DFT results

* HfS2 on ZrSeS: HSE06 with r²SCAN's spin-orbit shift theoretical band gap of ZrSeS 1.38 eV, theoretical band gap of HfS2 2.01 eV
* vertical MoO3/HfSeS heterostructure of monolayers: HSE06 with r²SCAN's spin-orbit shift (remark: unreliable, as it has next to no gap) theoretical band gap of HfSeS 1.41 eV, theoretical band gap of MoO3 3.04 eV
* vertical ZrSSe/PtS2 heterostructure of monolayers: HSE06 with r²SCAN's spin-orbit shift theoretical band gap of PtS2 2.62 eV, theoretical band gap of ZrSSe 1.38 eV
* vertical MoS2/ZrSeS heterostructure of monolayers: HSE06 with r²SCAN's spin-orbit shift theoretical band gap of ZrSeS 1.38 eV, theoretical band gap of MoS2 2.07 eV
* vertical MoS2/HfSSe heterostructure of monolayers: HSE06 with r²SCAN's spin-orbit shift theoretical band gap of HfSSe 1.41 eV, theoretical band gap of MoS2 2.07 eV